Computed values

We ran HSE06 (relaxed in HSE06) on F on O's site in amorphous InGaZnO4 (at an O site originally bonded to Zn at 1.97 Å, Ga at 2.01 Å, In at 2.11 Å, In at 2.54 Å, Fermi level at the conduction band minimum, against ½F2 and ½O2) (remark: a learned potential made the glass; not checked against measurements; one site in one model; includes a lasting rearrangement of the glass; a lower form of another sort isn't counted) and found that its defect formation energy E^f[X^q] for q = -1 is 0.47 eV.